Relaxed structures from a DFT study of interstitial H near the interface of HfO2/SiO2 on Si(110)

They can include metastable forms and reference structures, such as a clean host or a free molecule. Learned potentials proposed many of the starting structures, and made any amorphous part.

A periodic cell (H9Hf68O260Si244, charge +1), relaxed in HSE06:
581
Lattice="10.8885 11.549 0 -10.8885 11.549 0 -0.6497 0.8591 35.8661" pbc="T T T"
Si 2.392 5.86 0.183
Si 2.538 9.865 0.25
Si 2.395 17.404 0.186
Si -2.875 6.007 0.288
Si 1.169 7.914 0.328
Si -4.184 7.981 0.272
Si 6.71 7.977 0.264
Si -8.345 9.862 0.26
Si -2.992 10.042 0.347
Si 7.899 10.041 0.335
Si -2.873 17.549 0.298
Si 1.173 19.459 0.33
Si -4.129 15.514 0.366
Si 6.763 15.516 0.361
Si 1.106 3.946 0.547
Si -4.393 11.934 0.535
Si 6.498 11.934 0.528
Si -2.786 13.601 0.529
Si 8.106 13.602 0.527
Si -8.305 13.689 0.476
Si 2.585 13.689 0.475
Si -9.653 11.774 0.576
Si 1.23 11.778 0.565
Si 1.106 15.493 0.551
Si 3.922 5.969 2.087
Si 3.923 17.517 2.09
Si -5.59 7.913 2.191
Si 5.3 7.913 2.181
Si -7.007 9.803 2.236
Si 3.883 9.804 2.223
Si -1.555 5.986 2.278
Si -0.173 7.924 2.29
Si -1.564 9.86 2.274
Si -5.544 15.622 2.282
Si 5.348 15.623 2.279
Si -1.554 17.535 2.286
Si -0.169 19.472 2.294
Si -1.558 21.41 2.261
Si -1.45 2.104 2.428
Si -5.715 11.759 2.41
Si 5.173 11.76 2.4
Si -6.963 13.732 2.386
Si -1.453 13.652 2.429
Si 3.928 13.734 2.381
Si -0.121 0.177 2.468
Si -0.198 4.063 2.451
Si -0.126 11.725 2.455
Si -0.199 15.611 2.454
Si 2.587 5.995 4.114
Si 2.586 17.543 4.117
Si -2.887 6.005 4.209
Si -4.277 7.901 4.163
Si 1.185 7.899 4.211
Si 6.614 7.902 4.153
Si -8.327 9.802 4.211
Si -2.901 9.816 4.212
Si 2.563 9.801 4.197
Si 7.989 9.818 4.194
Si -4.254 11.74 4.247
Si 6.636 11.743 4.233
Si -4.233 15.628 4.23
Si 6.656 15.629 4.227
Si -2.888 17.553 4.212
Si 1.185 19.448 4.219
Si 1.204 4.098 4.307
Si -9.645 11.743 4.326
Si 1.244 11.741 4.306
Si -8.352 13.715 4.274
Si -2.912 13.675 4.261
Si 2.535 13.715 4.266
Si 7.979 13.676 4.259
Si 1.202 15.646 4.309
Si -1.536 5.998 6.135
Si 3.912 5.987 6.09
Si -5.615 7.901 6.095
Si -0.156 7.902 6.147
Si 5.275 7.901 6.082
Si -6.959 9.823 6.137
Si -1.536 9.818 6.142
Si 3.933 9.823 6.123
Si 5.273 11.76 6.133
Si 3.93 13.697 6.149
Si -5.606 15.62 6.135
Si 5.282 15.622 6.132
Si -1.536 17.546 6.137
Si 3.91 17.538 6.094
Si -1.532 21.372 6.12
Si -1.528 2.14 6.178
Si -0.174 4.077 6.212
Si -0.176 11.75 6.157
Si -5.613 11.755 6.153
Si 10.715 11.754 6.181
Si -6.955 13.693 6.157
Si -1.53 13.685 6.177
Si -0.178 15.625 6.214
Si -0.157 19.453 6.156
Si -2.906 5.999 8.038
Si -4.287 7.904 8.023
Si 6.607 7.901 8.007
Si 7.966 9.826 8.024
Si 1.22 11.755 8.021
Si 6.626 11.772 8.046
Si -2.907 17.542 8.037
Si 1.207 4.058 8.123
Si 2.569 5.973 8.055
Si 1.224 7.914 8.052
Si -8.313 9.838 8.076
Si -2.916 9.818 8.064
Si 2.574 9.834 8.056
Si -9.666 11.76 8.057
Si -4.262 11.759 8.071
Si -8.315 13.692 8.073
Si -2.892 13.685 8.107
Si 2.559 13.697 8.058
Si 7.998 13.696 8.107
Si -4.254 15.607 8.06
Si 1.198 15.613 8.129
Si 6.631 15.617 8.059
Si 2.565 17.528 8.058
Si 1.223 19.468 8.068
Si -1.464 6.012 9.888
Si -5.658 7.902 9.939
Si 5.217 7.892 9.903
Si -0.182 11.735 9.867
Si 5.228 11.778 9.931
Si -1.472 17.554 9.892
Si -1.523 21.388 9.913
Si -0.18 23.303 9.917
Si -1.482 2.147 10.019
Si 3.903 5.935 10.019
Si -0.13 7.934 9.964
Si -6.994 9.843 10.044
Si -1.534 9.829 9.971
Si 3.894 9.839 10.023
Si -5.628 11.763 9.986
Si -6.999 13.695 10.022
Si -1.483 13.674 10.012
Si 3.866 13.712 10.007
Si -5.585 15.587 10.001
Si 5.28 15.603 9.987
Si 3.891 17.504 10.024
Si -0.145 19.477 9.977
Si -0.152 4.092 10.053
Si -0.166 15.627 10.061
Si -4.171 7.886 11.73
Si 6.669 7.858 11.713
Si 7.903 9.851 11.737
Si -2.794 6.016 11.768
Si -9.761 11.743 11.828
Si 1.128 11.734 11.755
Si 6.606 11.824 11.804
Si 2.353 13.731 11.846
Si -4.027 15.577 11.789
Si 6.822 15.615 11.778
Si -2.802 17.557 11.773
Si 1.258 7.883 11.869
Si -2.86 9.837 11.928
Si -4.23 11.778 11.861
Si 8.05 13.648 11.942
Si -8.515 13.738 11.858
Si 1.225 19.428 11.905
Si 2.575 5.969 12.001
Si -8.368 9.843 12.008
Si 2.542 9.853 11.989
Si -2.782 13.609 11.972
Si 2.534 17.497 11.992
Si 1.043 4.097 12.1
Si 1.013 15.63 12.118
H -2.109 21.358 13
Si -5.491 15.669 13.523
Si 5.363 15.663 13.521
Si -5.457 7.985 13.634
Si -5.74 11.999 13.623
Si 5.139 12.017 13.594
Si -7.041 13.922 13.597
Si 3.818 13.919 13.59
Si 5.466 8.047 13.668
Si -6.731 9.898 13.731
Si -0.14 11.708 13.693
Si -1.611 6.035 13.773
Si 4.127 6.044 13.815
Si -0.067 7.809 13.768
Si -1.406 9.694 13.826
Si 4.145 9.933 13.766
Si -11.042 11.922 13.772
Si -1.655 17.543 13.802
Si 4.072 17.568 13.796
Si -0.011 19.227 13.875
Si -1.787 2.001 14.085
Si -0.454 4.039 14.079
Si -1.674 13.443 14.102
Si -0.463 15.541 14.132
Si -0.812 21.315 14.538
O 1.213 11.806 14.675
O 6.607 8.424 14.801
H 5.918 12.314 14.796
H -2.587 6.214 14.883
O -4.464 8.307 14.898
O -9.827 12.284 14.884
H -5.028 12.259 14.875
H -2.636 17.75 14.899
O -7.578 14.374 15.119
O 3.282 14.363 15.116
O 0.845 7.839 15.164
O -5.223 15.515 15.187
O 5.631 15.513 15.186
O 3.567 5.513 15.302
O -2.109 9.335 15.281
O 3.529 17.052 15.296
O 0.952 18.997 15.257
O -6.909 9.546 15.355
O 4.002 9.71 15.406
O -2.642 13.009 15.39
O 8.208 13.119 15.423
O 0.274 4.282 15.558
O 0.229 15.777 15.633
O -1.972 20.949 15.602
Si -6.743 15.606 15.841
Si 4.112 15.599 15.845
O 0.63 21.49 15.828
Si -3.596 9.211 15.911
Si 7.323 9.285 15.958
O 6.884 10.843 16.04
O -4.037 10.769 16.084
Si -9.608 11.463 16.226
Si 1.242 11.516 16.251
O 0.422 10.138 16.458
Si 1.058 19.99 16.507
Si 0.947 8.611 16.571
Si -3.263 12.108 16.615
Si 7.58 12.196 16.632
O -8.105 11.284 16.712
Si -7.346 9.86 16.85
Si 3.479 9.919 16.898
O 2.707 11.342 16.889
O 0.52 12.709 16.997
Si -0.102 4.365 17.116
O 2.459 8.677 17.141
Si -0.143 16.057 17.17
O 2.482 20.21 17.19
O -3.716 8.468 17.323
O 7.051 8.528 17.333
O -1.499 16.94 17.319
O -1.492 5.168 17.372
O -6.811 15.465 17.423
O 4.045 15.478 17.43
O -10.404 11.994 17.483
O -4.338 12.941 17.52
O 6.469 12.976 17.533
O -2.09 11.616 17.616
O -0.03 19.797 17.643
O -0.322 2.873 17.686
O 0.033 7.933 17.684
O 8.726 11.713 17.665
O 1.032 16.859 17.946
O 1.035 5.097 17.994
O -0.459 14.728 18.022
O -6.341 9.943 18.1
O 4.518 9.955 18.135
Si 0.479 13.481 18.39
Si 0.494 1.738 18.455
O -3.825 5.836 18.633
O -3.838 17.474 18.603
Si -2.239 5.668 18.692
Si -2.251 17.342 18.671
O -8.933 13.716 18.997
O 1.927 13.876 19.007
O -1.887 7.26 19.082
Si -4.346 13.335 19.102
Si 6.485 13.353 19.122
O -1.892 18.93 19.064
Hf -4.004 7.898 19.162
Si -0.388 7.924 19.225
Hf -4.066 19.501 19.18
Si -0.411 19.627 19.193
O -3.567 14.71 19.324
Hf -7.208 15.23 19.335
O 7.306 14.699 19.351
Hf 3.639 15.282 19.352
Hf -1.744 11.084 19.467
Hf 9.079 11.18 19.524
Si 1.213 5.415 19.593
O -0.1 12.547 19.614
Si 1.243 17.145 19.553
O -6.079 7.929 19.666
O 4.748 7.9 19.651
Si -6.629 9.503 19.663
Si 4.207 9.476 19.672
O -5.852 13.585 19.748
O -0.217 1.136 19.804
O 2.792 5.488 19.817
O 4.988 13.623 19.76
O 2.826 17.144 19.785
O -0.494 9.372 19.94
O -3.152 9.587 19.864
O 7.697 9.637 19.872
O 0.609 18.611 19.897
O 0.541 6.849 19.986
O -3.587 12.148 19.951
O 7.214 12.158 19.989
O -0.537 21.035 19.97
O -1.886 4.941 20.095
O -8.122 9.817 20.134
O 2.715 9.799 20.133
O -1.911 16.59 20.06
O 0.55 16.005 20.444
O 0.549 4.216 20.451
O -5.866 16.344 20.451
O 5.011 16.344 20.512
Hf -3.9 4.543 20.735
O -5.624 10.16 20.729
Hf -3.895 16.104 20.693
O 5.213 10.082 20.779
O -4.166 6.712 21.003
O -4.196 18.28 20.991
Hf -9.295 13.042 21.116
Hf 1.618 12.989 21.059
O -7.873 14.49 21.118
O 2.984 14.503 21.129
Hf 4.488 6.638 21.42
Hf 4.509 18.211 21.433
O -1.823 11.27 21.498
Hf 6.891 10.745 21.63
Hf -3.946 10.776 21.602
O 8.997 11.275 21.558
O -7.731 12.041 21.838
O 3.182 12.026 21.79
Hf -0.794 4.577 21.923
Hf -0.799 16.279 21.911
O 3.083 7.953 22.009
O -10.174 11.212 22.008
O 0.731 11.185 21.973
Hf -6.293 13.64 21.992
Hf 4.576 13.662 21.987
O -4.507 14.624 22.041
O 3.108 19.531 22.026
O -1.334 7.474 22.096
Hf -8.399 10.009 22.148
Hf 2.489 9.988 22.149
O 6.382 14.612 22.072
O -1.348 18.961 22.073
Hf -0.879 9.443 22.235
Hf -0.909 20.965 22.229
O -2.792 5.022 22.511
O -2.836 16.58 22.499
O -3.087 9.22 22.599
O -5.222 12 22.626
O 5.651 12.016 22.635
O -3.093 20.73 22.586
O -1.475 2.831 22.723
O -1.418 14.484 22.688
O 3.404 5.561 22.778
Hf -3.13 7.122 22.803
O 1.021 13.689 22.806
O 3.411 17.141 22.791
Hf -3.166 18.66 22.809
O 0.993 2.194 22.857
O 0.516 5.528 22.934
O 0.945 20.326 22.92
O 0.957 8.776 22.955
O 0.541 17.112 22.983
O -5.262 7.4 23.097
O 5.601 7.386 23.092
Hf -0.753 12.449 23.224
Hf 10.134 12.405 23.265
Hf 1.773 6.955 23.434
Hf 1.795 18.537 23.456
O -7.13 14.434 23.722
Hf -3.306 14.484 23.727
O 3.749 14.454 23.719
O -7.098 10.015 23.764
O 3.778 10.006 23.767
O -2.665 12.56 23.805
Hf 7.555 14.416 23.774
O -1.092 10.517 23.887
O 8.226 12.486 23.931
O -1.1 22.011 23.894
O -4.908 16.236 24.443
O 5.974 16.219 24.458
Hf -6.873 16.386 24.529
Hf 4.011 16.397 24.537
Hf -5.997 8.49 24.623
Hf 4.878 8.476 24.624
O -4.597 10.119 24.634
O 6.278 10.113 24.613
Hf -5.908 11.677 24.583
Hf 4.95 11.661 24.58
O -2.556 6.701 24.745
Hf 1.9 13.856 24.731
O -2.548 18.259 24.743
O 3.331 7.091 24.811
O -4.828 13.421 24.791
O 6.036 13.404 24.819
Hf -8.97 13.836 24.757
O 3.348 18.662 24.834
O -10.674 12.669 25.021
O 0.177 12.73 25
O 3.114 12.332 25.245
O 2.094 4.27 25.267
O 0.688 6.769 25.339
O -7.743 12.318 25.269
O 2.087 15.835 25.269
Hf -2.61 10.496 25.411
Hf 8.274 10.539 25.422
O 0.698 18.362 25.358
O -2.934 15.071 25.636
O -2.95 3.498 25.656
Hf -3.745 5.432 26.016
O -5.022 7.074 26
O -1.191 9.17 25.968
Hf -3.738 16.989 26.013
O -5.027 18.63 25.993
O -1.215 20.74 26.009
Hf -1.084 7.296 26.106
Hf -1.087 18.87 26.119
O -2.003 12.009 26.439
O 8.918 12.006 26.493
O -6.367 9.228 26.595
O 4.496 9.216 26.587
O -5.611 11.802 26.64
O 5.218 11.793 26.634
O 3.898 5.407 26.651
Hf -4.436 13.889 26.735
O 3.891 16.962 26.659
Hf 1.759 5.666 26.805
Hf 6.426 13.886 26.761
Hf 1.748 17.231 26.812
O -9.277 13.594 26.895
O 1.592 13.602 26.878
Hf -0.107 12.076 27.035
O -3.511 9.824 27.086
O 7.34 9.874 27.082
Hf -10.972 12.062 27.07
O -6.471 14.106 27.203
O 4.4 14.108 27.22
O -2.298 6.114 27.319
O -2.307 17.686 27.326
O -9.14 10.827 27.389
O 1.721 10.837 27.363
Hf -7.623 12.344 27.42
Hf 3.233 12.35 27.409
O -4.654 15.819 27.4
O 6.227 15.815 27.419
Hf -6.428 7.337 27.463
Hf 4.456 7.328 27.462
O 0.154 4.668 27.578
O 2.443 7.538 27.596
O 0.139 16.223 27.571
O 2.451 19.093 27.609
Hf -5.158 10.201 27.921
Hf 5.689 10.206 27.918
O -0.123 7.409 27.968
O -0.114 18.954 27.979
Hf 1.112 9.038 28.262
Hf 1.126 20.585 28.283
Hf -6.478 15.726 28.428
Hf 4.39 15.74 28.433
O -0.408 1.758 28.497
O 2.471 4.549 28.472
O -0.503 10.457 28.473
O 6.83 13.129 28.507
O -4.048 13.198 28.514
O -0.438 13.311 28.464
O 2.45 16.104 28.475
O -0.482 22.003 28.502
Hf 1.048 3.046 28.713
Hf 1.026 14.597 28.696
O -5.548 8.504 28.942
O 5.327 8.501 28.935
Hf -1.115 5.671 28.982
O -6.583 11.433 29.017
O 4.264 11.432 29.012
Hf -1.124 17.223 28.984
O -5.979 17.607 29.03
O 4.899 17.615 29.035
O -8.242 13.377 29.268
O 2.617 13.381 29.263
O -2.628 4.62 29.73
O -2.844 11.299 29.657
O 8.069 11.284 29.71
O -2.637 16.171 29.735
Si -1.377 10.649 29.835
Si -1.348 22.198 29.868
Si -3.569 12.714 29.964
Si 7.312 12.688 29.973
O 0.2 4.348 30.139
O 1.737 8.955 30.067
O 0.187 15.887 30.135
O 1.755 20.506 30.084
O -1.67 9.185 30.348
O -6.205 14.843 30.328
O 4.674 14.841 30.325
O -1.612 20.731 30.388
O -1.161 6.753 30.637
Hf -5.533 7.227 30.644
Hf 5.359 7.226 30.636
Hf -6.775 12.685 30.595
Hf 4.093 12.688 30.586
O -2.544 13.744 30.637
O 8.321 13.743 30.632
O -1.166 18.29 30.648
O -0.475 11.496 30.866
O 6.017 12.445 30.898
O -4.85 12.462 30.904
O -0.435 23.047 30.887
O -3.67 7.565 31.04
O -3.667 19.139 31.017
Si -2.72 3.743 31.072
Si -2.715 15.293 31.078
Si -2.108 7.912 31.209
Si -2.104 19.458 31.219
O -6.894 8.398 31.399
O 3.983 8.39 31.375
Si 2.391 8.487 31.488
Si 2.402 20.041 31.508
O 0.438 2.327 31.648
O 0.421 13.866 31.649
Si 0.051 3.907 31.709
Si 0.05 15.449 31.708
Si -5.692 15.597 31.723
Si 5.189 15.597 31.72
O -6.042 17.146 31.709
O 4.83 17.143 31.706
O 1.785 7.047 31.913
O -4.097 15.446 31.888
O 6.785 15.457 31.879
O 1.795 18.6 31.925
O -1.501 4.082 32.108
O -7.58 11.779 32.138
O 3.284 11.786 32.127
Si -0.23 12.449 32.13
Si -11.09 12.46 32.144
O -1.499 15.638 32.114
O 1.096 4.67 32.672
O 1.993 9.518 32.652
O 1.102 16.214 32.662
O 1.994 21.074 32.668
O -1.896 8.332 32.756
O -6.459 14.667 32.832
O 4.427 14.665 32.829
O -1.918 19.855 32.776
O -1.61 12.659 32.939
O 9.301 12.672 32.943
Si -8.596 11.034 33.15
Si 2.273 11.029 33.134
O -10.007 11.81 33.131
O 0.851 11.783 33.108
Si 1.283 6.206 33.185
Si 1.289 17.747 33.187
O -0.183 6.629 33.684
O -0.176 18.17 33.685
Si -1.313 7.685 34.091
Si -1.311 19.217 34.102
O 2.268 6.422 34.476
Si -1.928 12.703 34.513
Si 8.963 12.704 34.513
Si -6.532 14.621 34.458
Si 4.357 14.619 34.455
O 2.272 17.958 34.481
O -8.136 10.933 34.714
O 2.736 10.936 34.698
O -2.477 6.899 34.889
H -5.734 8.81 34.947
H 5.162 8.804 34.937
O -2.716 11.338 34.912
O 8.163 11.339 34.892
O -2.743 14.043 34.938
O 8.151 14.046 34.935
O -8.073 14.629 34.943
O 2.817 14.628 34.941
O -2.461 18.423 34.911
O -0.638 8.835 35.008
O -5.853 13.254 35.017
O 5.038 13.252 35.01
O -5.771 15.968 34.967
O 5.119 15.966 34.963
O -0.636 20.375 35.012
O -0.511 12.804 35.24
O -0.521 1.237 35.264
H -0.492 4.629 35.28
H -0.491 16.177 35.282
